ωB97M-V//ωB97X-D3(BJ) run on the gas-phase dissociative electron attachment e⁻ + VF5 → VF4 + F⁻ (remark: not checked against measurements; a structure keeps a stray imaginary mode) finished: Eth (thermochemical, 0 K) = -0.94 eV
ωB97X-D3(BJ) run on gaseous W(iPr)Cl5, name: pentachloro(isopropyl)tungsten finished: Hirshfeld partial charge on tungsten = 0.56 e, Hirshfeld partial charge of the i-Pr group = -0.01 e, minimum Hirshfeld charge on a single Cl atom = -0.16 e, most positive Cl net atomic charge by Hirshfeld partitioning = -0.06 e
r2SCAN ΔSCF on r2SCAN+rVV10 geometries run on bare amorphous InGaZnO4, surface O atom (bonded to Ga, and to Ti of the adsorbate; 0.3 Å above the adsorbate-free surface's top heavy atom) beside reacted Ti(NMe2)4 (split into C6H18N3Ti (on O and Zn) and C2H6N (on Ga)), coverage 0.86 per nm² (remark: its lab check passed, but had no case like this; one small patch, and a learned potential made the glass; other products may be lower) finished: O 1s core-electron binding energy (CEBE) from the adsorbate-free substrate's vacuum level on a scale anchored to one measured line = 536.77 eV, EB(O 1s) − EB(substrate O 1s) = 0.73 eV, initial-state component of the O 1s binding energy shift with respect to the substrate line = 0.71 eV, O 1s final-state shift vs. the substrate line = 0.02 eV
r2SCAN+rVV10 run on hydroxylated α-Al2O3(0001) surface (15.3 bridging OH nm⁻²), reaction (O)2AlEt* + H2O → (O)2Al(OH)* + C2H6 (co-reactant's ligand exchange; following O-H* + AlEt3 → O-AlEt2* + C2H6 and then O-H* + O-AlEt2* → (O)2AlEt* + C2H6; the grafted Al is bonded to one Al, two O and one OH of the surface), in-plane supercell area 1.37 nm² finished: new Al-O bond length in the product = 1.70 angstrom, new H-O bond length in the product = 0.97 angstrom
rev-vdW-DF2//r2SCAN+rVV10 run on a-Si3N4 with an areal density of 4.3 per nm² for NH2 and 4.3 per nm² for NH, MoO2Cl2 adsorbed on a full inhibitor layer of HCOOH (bound by HCOOH + NH2* → CHO2* + NH3; 4.3 per nm²), less one molecule per cell,, in-plane cell area 1.16 nm² (remark: not checked against measurements; one patch of a glass that a learned potential made; the slab has a lower form) finished: molecular E_ads, negative for exothermic adsorption = -0.90 eV
r2SCAN+rVV10//rev-vdW-DF2 run on atomic Br adsorbed on Si-terminated HfSi(210) (axes b < c < a) (remark: the same calculation in rev-vdW-DF2 missed its lab check on binding energies) finished: harmonic Gibbs free energy of adsorption at 10 Pa and 200 °C = -2.62 eV, harmonic Gibbs free energy of adsorption at 10 Pa and 300 °C = -2.42 eV, harmonic Gibbs free energy of adsorption at 10 Pa and 400 °C = -2.22 eV
ωB97M-V/SMD//B3LYP-D4 run on the aqueous cleavage of the Y-O bond of Y(OH)2(H2O)-OY(OH)2(H2O) (a cluster model of Y2O3) by OH⁻, 3 further explicit waters, etchant at 1 mol/L, hydrolysis (remark: this method missed its lab check; the metal has fewer neighbors than in many solids, so may react far more easily than its film; the metal may hold too few waters; ωB97M-V's barriers on metals are below measured ones; forms with a further bridge, which can be much lower, were left out) finished: effective activation Gibbs energy at 25 °C (maximum rise above the lowest preceding minimum, reactants included) = 37.8 kJ/mol, log10 k (Eyring, per bond, k in s⁻¹, 25 °C, 1 M etchant) = 6.2
HSE06 + Boltzmann transport with a constant mean free path run on In2 Pd8 Se1 (space group P4/mmm, No. 123), r2SCAN-optimized geometry (remark: the same calculation in r2SCAN missed its lab check) finished: ordinary Hall effect (OHE) coefficient in a weak a-axis magnetic field at 295 K (negative for electrons) = 4.90 ×10⁻¹⁰ m³/C, low-field ordinary Hall coefficient RH at 295 K for B ∥ c = 3.37 ×10⁻¹⁰ m³/C, ordinary Hall coefficient R0 in the weak-field limit at 295 K, averaged over directions (negative for electron-like carriers) = 4.39 ×10⁻¹⁰ m³/C
DD-PBE0 on HSE06 geometries run on diamond (carbon), Mg_C, charge 0, spin 1, about C3v symmetry, nucleus: C with 4 C at 1.54 to 1.56 Å, 2.53 Å from the atom with the most spin, mean of 3 alike finished: ¹³C Fermi contact term a = 3.24 MHz, b(¹³C) (where A∥ = a + 2b) = -0.63 MHz, Voronoi spin population of the atom = 0.011 electrons
r2SCAN run on RuAl (space group Pm-3m), Ti on Ru's site at the top of the slip by [001] on (110) (remark: not checked against measurements; the reference site may not be converged; this method probably overstates the magnetism; the straight path's top, though a path that relaxes sideways is lower) finished: E_seg at the site nearest the fault plane, negative for binding = 0.008 eV, segregation energy at the lowest-energy site near the fault (negative = bound) = -0.105 eV
HSE06 on r2SCAN geometries run on amorphous multicomponent oxide with In, Ga and Zn cations in a mole ratio of 2:1:1, O atom (bonded to 4 In; 3.77 Å from the defect) at interstitial H (charge -1; as a hydroxyl; nearest metals Ga at 2.4 Å, Ga at 2.7 Å, In at 2.7 Å, Ga at 2.8 Å and Ga at 3.1 Å) (remark: such values missed their lab check; a learned potential made the glass; the structure isn't a minimum in HSE06; it may ionize in a larger cell; metals trap two of the electrons, and in HSE06 such forms are almost never as stable as charge +1) finished: nuclear quadrupole coupling constant C_Q of ¹⁷O = -2.36 MHz
r2SCAN+rVV10 run on amorphous HfO2 with 6.7 OH per nm², surface O atom (bonded to 3 Hf, and to Al of the adsorbate; 2.9 Å below the adsorbate-free surface's top heavy atom) beside intact adsorbed AlMe2(OiPr), coverage 0.84 per nm² (remark: one small patch, and a learned potential made the glass) finished: d_min(O–Hf) = 2.17 angstrom, longest O–Hf bond = 2.23 angstrom, O–Al bond length to the adsorbate = 1.86 angstrom
r2SCAN+rVV10//rev-vdW-DF2 run on *CH3CHC(O)CHCCHC + *O → *CH2CHC(O)CHCCHC + *OH on Ru(0001) (remark: not checked against measurements) finished: reaction energy relative to isolated adsorbed species, without coadsorbate interactions = 0.17 eV
scalar-relativistic ωB97M-V run on isolated system of one neutral sodium atom and one neutral arsenic atom, ΔE = E_pair − ΣE_atom, lowest electronic state identified (remark: not checked against measurements) finished: interatomic potential at 1.8 Å = 2.974 eV, interatomic potential at 2 Å = 0.894 eV, interatomic potential at 2.2 Å = -0.431 eV, interatomic potential at 2.4 Å = -1.062 eV
PBEsol run on Cu(111) (clean), band of the antisymmetric Hf-Cl stretch of Cl bonded to Hf (2 modes per cell) at the reacting site after the step HfCl4 → HfCl3* + Cl*, 0.9 nm² per periodic cell (remark: such values missed their lab check in r2SCAN+rVV10; the product may have lower forms) finished: intensity-weighted average harmonic wavenumber = 365 1/cm
ωB97M-V//ωB97X-D3(BJ) run on gaseous BMe(NMe3), name: methyl(trimethylamine)boron finished: energy of the relaxed cation relative to the cation at the neutral geometry = -0.59 eV
r2SCAN+rVV10 run on antipolar Pbca-ZrO2 with 6.25% of the host cations replaced by gadolinium and 1.56% of the oxygen sites left vacant to compensate, lattice-matched to the polar phase's (111) plane under +1% biaxial strain, own minimum-energy orientation, cation disorder from a single Zr30Gd2O63 SQS finished: Q_Bader(Gd), mean = 2.20 e, Q_Bader(Zr), mean = 2.69 e, Q_Bader(O), mean = -1.35 e
HSE06-D3(BJ)//r2SCAN+rVV10 run on amorphous SiO2 with 4.1 OH per nm², reaction [C6H4N3]* + Hf(NMe2)4 → NMe2* + [C6H4N3]Hf(NMe2)3 (Hf(NMe2)4 = tetrakis(dimethylamido)hafnium) at a full inhibitor layer of benzotriazole (bound by benzotriazole + OH* → C6H4N3* + H2O; 2.1 per nm²), 1.45 nm² cell (remark: not checked against measurements; one patch of a glass that a learned potential made; the slab has a lower form) finished: energy of the adsorbed products relative to the separated reactants = -1.77 eV, net reaction energy with reactants and products at infinite separation = -0.44 eV
r2SCAN+rVV10 run on lone tin atom on a free-standing one-layer 1T-TiS2 membrane with two S vacancies, one in each face and as near each other as possible, at its energetically most favourable site finished: out-of-plane distance from the center plane of the sheet = 2.42 angstrom, net Bader charge of Sn = 0.54 e, minimum Sn–S separation = 2.57 angstrom, minimum Sn–Ti separation = 3.04 angstrom
scalar-relativistic MP2 run on an isolated pair of neutral K and Au atoms, lowest electronic state found, relative to the separate atoms (remark: not checked against measurements; less sure, as one determinant describes the pair poorly) finished: interatomic potential at 0.5 Å = 2058.9 eV
PBE0-D3(BJ)//ωB97X-D3(BJ) run on gas-phase dissociation MgCpBr → MgBr + Cp (remark: not checked against measurements) finished: bond strength (BDE, 0 K) = 3.46 eV
r2SCAN+rVV10 run on amorphous SiOC (9 at.% C, no H, modeled as Si42C10O64), one NO molecule, site of lowest insertion energy in one supercell, nearest atom of the unperturbed glass 2.91 Å from its center, tightest contact N–O 2.97 Å, thermal motion neglected (remark: the glass is a bond-switching model; the search can miss sites where the gas takes an electron or reacts) finished: net charge of the molecule from Bader analysis = 0.00 e, fraction of the free-molecule spin retained on the molecule = 0.97, bond length of the molecule = 1.164 angstrom, max. atomic displ. (host atoms) = 0.07 angstrom, glass-network distortion energy ΔE_dist = 0.01 eV
r2SCAN with spin–orbit coupling run on Li1 Pt1 (space group P-6m2, No. 187) (remark: not checked against measurements) finished: Sharvin conductance per unit area through the (0001) plane = 0.218 ×10¹⁵ S/m², Sharvin conductance per unit area through the (10-10) plane = 0.817 ×10¹⁵ S/m², Sharvin conductance per unit area through the (11-20) plane = 0.874 ×10¹⁵ S/m², Sharvin conductance per unit area through the (10-11) plane = 0.730 ×10¹⁵ S/m², direction-averaged specific Sharvin conductance = 0.707 ×10¹⁵ S/m²
B2GP-PLYP-D3(BJ)//ωB97X-D3(BJ) run on gaseous SeH, name: selenium monohydride (remark: not checked against measurements) finished: IE_v = 9.73 eV, first adiabatic ionization energy = 9.72 eV, vertical electron affinity (VEA) = 2.06 eV, vertical electron detachment energy of the anion = 2.06 eV
LDA run on perovskite (SrTiO3)_4 containing 1 substitutional Ba at Sr positions, stress-free, space group Pmm2, pseudocubic axes a ≤ b ≤ c (remark: not checked against measurements; a lower form of the perovskite cell exists; its symmetry isn't settled) finished: unit cell parameter a = 3.875 angstrom, b-axis lattice constant = 3.881 angstrom, c-axis lattice constant = 3.881 angstrom, V_cell/Z = 58.38 Å³, ⟨B–X–B⟩ angle (B = octahedral cation, X = bridging anion) = 176.7 °
HSE06 on r2SCAN geometries run on a-InGaO (In:Ga = 3:1), In atom (bonded to 6 O; 3.86 Å from the defect) at an O vacancy holding two H (charge 0; as two H on metals; the missing O was bonded to 3 In; nearest metals In at 1.9 Å, In at 2.1 Å, In at 2.1 Å, In at 3.7 Å and In at 3.7 Å) (remark: such values missed their lab check, which had only other elements; a learned potential made the glass) finished: QCC C_Q for In-115 = -169 MHz
ωB97M-V/SMD//B3LYP-D4 run on Si–N bond-breaking reaction between HF and Si(NH2)3-NHSiF3 (silicon nitride in the cluster approximation) under aqueous conditions, 3 additional explicit water molecules, 1 M etchant, associative mechanism (remark: this method missed its lab check) finished: electronic energy of adduct INT3 minus the sum of the electronic energies of the isolated reactants = -142.1 kJ/mol, electronic energy of TS4 (Si–N bond cleavage) relative to the separated reactants = -58.9 kJ/mol, electronic energy of the post-reaction complex with respect to the separated reactants = -135.9 kJ/mol
rev-vdW-DF2//r2SCAN+rVV10 run on CuCl2 (001) surface, reaction CuH2* → Cu vacancy + CuH2(g) at a top Cu atom (originally bonded to 4 Cl), 1.67 nm² slab cell (remark: not checked against measurements; a lower magnetic state may exist; a state may be metastable; an electron also moves, which the equation doesn't show; electrons also move or pair; includes a rearrangement of the surface; its electronic state is in doubt) finished: E_des(etch product) = 4.41 eV
RPBE//rev-vdW-DF2 run on surface reaction CHCCCHCHC_ads → CCHCHC_ads + CHC_ads over Rh(211) (remark: not checked against measurements) finished: reaction energy relative to isolated adsorbed species, without coadsorbate interactions = -0.48 eV
PBEsol run on Al adatom on Al-terminated D513 Ni2Al3(10-11), non-reconstructed surface, lowest-γ termination (remark: not checked against measurements) finished: effective formation energy at 300 °C relative to the stoichiometric bulk crystal = 0.22 eV
rev-vdW-DF2 run on reaction Ti(N(CH3)2)2Cl* → Ti(N(CH3)2)2* + Cl* on Si-terminated C54-TiSi2(111) finished: Ti-Cl separation at the saddle point for the dissociating bond = 3.32 angstrom, transition-state imaginary-mode wavenumber with immobile slab atoms, sign dropped = 47 1/cm, net atomic Bader charges summed over the adsorbate in the transition state = -0.37 e, ZPVE correction to the forward barrier height = -0.04 eV
r2SCAN-D4//ωB97X-D3(BJ) run on gaseous InBr2I, name: dibromoiodoindium (remark: not checked against measurements; probably a little low, as the bonds to iodine come out too short) finished: vertical electron affinity (VEA) = 1.29 eV, vertical electron detachment energy of the anion = 3.26 eV